Simulation summary

Within DFT-PBEsol, Bi substituting for Ge in GeSnO4 (space group Cmmm) (1 in 4) is found to have a length of lattice vector a of 6.636 Å, a unit cell dimension b of 6.651 Å, a lattice parameter c of 3.135 Å, a mean dopant-site bond length (CN = 6) of 2.172 Å and a change in cell volume per atom of 6.840 %.

Within DFT-PBEsol, a (11-20) slab of TlIn2P3 (space group P3m1, No. 156) (6.3 Å film) is found to have an ionization potential of 5.1 eV.

Within rVV10, Cd2AsPSe6 (space group R3, No. 146) is found to have a formation energy of -0.2 eV per atom.

Within DFT-PBE, Mg5AgAuZn5 (space group Pm, No. 6) is found to have an excess enthalpy over a mechanical mixture of Pm Mg5Ag2Zn5 and Pm Mg5Au2Zn5 of -5.375 meV atom⁻¹.